Computed values

Li9Y (space group R-3m), no spin
functional: r²SCAN
formation energy from the elements: 0.06 eV/atom

SrCl2 (space group No. 129)
functional: HSE06
formation energy from the elements: -2.60 eV/atom
expt.: SrCl2 (Fm-3m): formation enthalpy -828.4 kJ/mol (298 K)

NaGaO2 (space group No. 122)
functional: r²SCAN
formation energy from the elements: -2.05 eV/atom

cubic Li3Bi (space group Fm-3m)
functional: r2SCAN+rVV10
formation energy from the elements: -0.62 eV/atom
expt.: formation enthalpy -224 kJ/mol (BiF3 type (D0_3), 298 K)

AgInSiTe4 (space group No. 63)
functional: r2SCAN+rVV10
formation energy from the elements: -0.09 eV/atom

TlH2SCl (space group No. 51)
functional: r2SCAN+rVV10
formation energy from the elements: -0.54 eV/atom

Sc2CO (space group No. 166)
functional: r²SCAN
formation energy from the elements: -2.13 eV/atom

TlNdS2 (space group No. 227)
functional: r²SCAN
formation energy from the elements: -1.66 eV/atom